First-principles data

AgAu3O4 (P-1), P-1 order with 43% unlike pairs by SevenNet-0 (machine-learned potential) → relative energy vs. the P-1 ordering with 46% heteroatomic pairs 11.06 meV per atom